Computed values

| crystal | system | functional | remark | result |
|---|---|---|---|---|
| initially adsorbate-free anatase TiO2(001) with 5.5 × 10¹⁴ O atoms/cm² replaced, 2 Br for each O | reaction O(surface) + 2 HBr(g) → 2 Br(surface) + H2O(g), 1.28 nm² supercell | RPBE//r2SCAN+rVV10 | not checked against measurements; a rebuilt layer, which a real surface needn't reach; the starting surface has a lower form | mean reaction energy (from zero up to this coverage) -0.88 eV; mean reaction energy (from 3.1 per nm² up to this coverage) -0.47 eV |
| initially clean Nb(110) after adsorption of 3.3 Br atoms per nm² | reaction Br(g) → Br(surface), 0.92 nm² supercell | r2SCAN+rVV10 | this method missed its lab check | mean reaction energy (from zero up to this coverage) -4.74 eV |
| H-terminated Ge(110) (one H per top Ge atom) with 4.4 H per nm² replaced by Cl | reaction H(surface) + 1/2 Cl2(g) → Cl(surface) + 1/2 H2(g), 1.36 nm² supercell | RPBE//r2SCAN+rVV10 | r2SCAN+rVV10 missed its lab check on metals | mean reaction energy (from zero up to this coverage) -1.32 eV |
| initially clean Ir(100) after adsorption of 0.9 N atoms per nm² | reaction N(g) → N(surface), 1.18 nm² supercell | RPBE//r2SCAN+rVV10 | r2SCAN+rVV10 missed its lab check | mean reaction energy (from zero up to this coverage) -4.86 eV |
| initially bare bixbyite Y2O3(111), after replacing 3.1 O per nm² by S | reaction O(surface) + 1/2 S2(g) → S(surface) + 1/2 O2(g), 1.94 nm² cell | r2SCAN+rVV10 | not checked against measurements | mean reaction energy (from zero up to this coverage) 1.59 eV |
| initially clean Ru(10-10) after adsorption of 8.7 Cl atoms per nm² | reaction Cl(g) → Cl(surface), 0.92 nm² supercell | r2SCAN+rVV10 | this method missed its lab check; r2SCAN+rVV10's magnetism here may be an artefact | mean reaction energy (from zero up to this coverage) -3.91 eV |
| tungsten (110) surface with a half-monolayer (2×1) oxygen overlayer in threefold hollow sites, after adsorption of 7.1 chlorine atoms per square nanometer | reaction HCl(g) → Cl(surface) + 1/2 H2(g), 1.13 nm² supercell | RPBE//r2SCAN+rVV10 | r2SCAN+rVV10 missed its lab check; a rebuilt layer, which a real surface needn't reach | mean reaction energy (from zero up to this coverage) -0.39 eV |
| initially bare NiSi(010) surface (Pnma, shortest axis b) at an adsorbed O coverage of 7.1 nm⁻² | reaction O(g) → O(surface), 1.13 nm² supercell | RPBE//r2SCAN+rVV10 | not checked against measurements; a rebuilt layer, which a real surface needn't reach; the starting surface has a lower form | mean reaction energy (from zero up to this coverage) -6.22 eV |
| 4H polytype SiC(11-20), adsorbed S coverage 0.9 nm⁻² on the initially clean surface | reaction 1/2 S2(g) → S(surface), 1.07 nm² supercell | r2SCAN+rVV10 | this method missed its lab check on metals | mean reaction energy (from zero up to this coverage) -2.10 eV |
| initially bare Rh(111), after adsorbing 12.1 Cl per nm² | reaction HCl(g) → Cl(surface) + 1/2 H2(g), 0.75 nm² cell | r2SCAN+rVV10 | this method missed its lab check; a rebuilt layer, which a real surface needn't reach; r2SCAN+rVV10's magnetism here may be an artefact | mean reaction energy (from zero up to this coverage) -0.64 eV |
| restructured a-SiO2 terminated by free OH after adsorption of 5.5 HCl molecules per nm² | reaction HCl(g) → HCl(surface, split or whole), 1.45 nm² supercell | rev-vdW-DF2//r2SCAN+rVV10 | not checked against measurements; a rebuilt layer, which a real surface needn't reach; its edge-sharing tetrahedra may be unusually reactive; one patch of a glass that a learned potential made | mean reaction energy (from zero up to this coverage) -0.77 eV; mean reaction energy (from 4.1 per nm² up to this coverage) -0.39 eV |
| GaN(0001) with 75% of the surface Ga atoms terminated by NH2 and 25% by NH3, after replacement of 1.0 NH2/nm² with Cl | reaction NH2(surface) + 1/2 Cl2(g) → Cl(surface) + 1/2 N2(g) + H2(g), 1.05 nm² supercell | RPBE//r2SCAN+rVV10 | not checked against measurements; the polar slab has an unscreened field | mean reaction energy (from zero up to this coverage) -1.36 eV |
| F adsorbed on clean cubic TaN(100), coverage 20.8 nm⁻² | reaction F(g) → F(surface), 0.77 nm² supercell | rev-vdW-DF2//r2SCAN+rVV10 | not checked against measurements; a rebuilt layer, which a real surface needn't reach; r2SCAN+rVV10's magnetism here may be an artefact; the slab may be too thin; the starting surface has a lower form | mean reaction energy (from zero up to this coverage) -5.48 eV |
| originally adsorbate-free Si(100) with buckled dimer rows in p(2×2) order, with 5.1 HCl nm⁻² added by adsorption | reaction HCl(g) → HCl(surface, split or whole), 1.18 nm² supercell | RPBE//r2SCAN+rVV10 | r2SCAN+rVV10 missed its lab check on metals; a rebuilt layer, which a real surface needn't reach | mean reaction energy (from 3.4 per nm² up to this coverage) -0.52 eV |
| AlN(0001) with a 3:4 F:top-layer Al ratio, after substitution of 3.0 N nm⁻² by 3 F apiece | reaction N(surface) + 3 HF(g) → 3 F(surface) + NH3(g), 1.00 nm² supercell | rev-vdW-DF2//r2SCAN+rVV10 | not checked against measurements; a rebuilt layer, which a real surface needn't reach; the polar slab has an unscreened field | mean reaction energy (from zero up to this coverage) -4.22 eV; mean reaction energy (from 2.0 per nm² up to this coverage) -4.45 eV |
| diamond(100)-(2×1), with one H on each dimer atom, after adsorbing 2.0 O per nm² | reaction O(g) → O(surface), 1.01 nm² supercell | rev-vdW-DF2//r2SCAN+rVV10 | r2SCAN+rVV10 missed its lab check on metals; a rebuilt layer, which a real surface needn't reach | mean reaction energy (from zero up to this coverage) -4.82 eV |
| initially clean Mo(211) after adsorption of 4.1 Br atoms per nm² | reaction Br(g) → Br(surface), 0.97 nm² supercell | rev-vdW-DF2//r2SCAN+rVV10 | r2SCAN+rVV10 missed its lab check; r2SCAN+rVV10's magnetism here may be an artefact | mean reaction energy (from zero up to this coverage) -4.31 eV |
| initially clean Pd(111) after adsorption of 3.8 F atoms per nm² | reaction F(g) → F(surface), 0.79 nm² supercell | r2SCAN+rVV10 | this method missed its lab check; its electronic state is in doubt; r2SCAN+rVV10's magnetism here may be an artefact | mean reaction energy (from zero up to this coverage) -3.39 eV |
| F adsorbed on clean ZrN(100), coverage 7.2 nm⁻² | reaction 1/2 F2(g) → F(surface), 0.84 nm² supercell | rev-vdW-DF2//r2SCAN+rVV10 | not checked against measurements | mean reaction energy (from zero up to this coverage) -4.65 eV; mean reaction energy (from 4.8 per nm² up to this coverage) -4.33 eV |
| HBr-treated amorphous Al2O3 (bare before treatment, 9.9 HBr/nm² adsorbed) | reaction HBr(g) → HBr(surface, split or whole), 1.11 nm² supercell | HSE06//r2SCAN+rVV10 | not checked against measurements; a rebuilt layer, which a real surface needn't reach; one patch of a glass that a learned potential made | mean reaction energy (from zero up to this coverage) -0.95 eV; mean reaction energy (from 7.2 per nm² up to this coverage) -0.46 eV |
| initially clean monoclinic ZrO2(-111) with 6.8 O per nm² each replaced by 2 Br | reaction O(surface) + 2 HBr(g) → 2 Br(surface) + H2O(g), 1.33 nm² supercell | rev-vdW-DF2//r2SCAN+rVV10 | not checked against measurements; a rebuilt layer, which a real surface needn't reach | mean reaction energy (from 5.3 per nm² up to this coverage) 0.16 eV |
| rearranged form of fluorinated hexagonal La2O3(0001), with F, after replacing 1.7 O per nm² by 2 F each | reaction O(surface) + 2 HF(g) → 2 F(surface) + H2O(g), 1.20 nm² supercell | RPBE//r2SCAN+rVV10 | not checked against measurements | mean reaction energy (from zero up to this coverage) -1.45 eV; mean reaction energy (from 0.8 per nm² up to this coverage) -1.82 eV |
| initially clean Au(111) after adsorption of 27.5 O atoms per nm² | reaction O(g) → O(surface), 0.87 nm² supercell | rev-vdW-DF2//r2SCAN+rVV10 | r2SCAN+rVV10 missed its lab check; a rebuilt layer, which a real surface needn't reach | mean reaction energy (from zero up to this coverage) -3.21 eV |
| initially clean beta-Si3N4(10-10) after adsorption of 6.8 × 10¹⁴ HBr molecules/cm² | reaction HBr(g) → HBr(surface, split or whole), 1.32 nm² supercell | RPBE//r2SCAN+rVV10 | not checked against measurements; a rebuilt layer, which a real surface needn't reach | mean reaction energy (from zero up to this coverage) -1.98 eV; mean reaction energy (from 4.5 per nm² up to this coverage) 0.00 eV |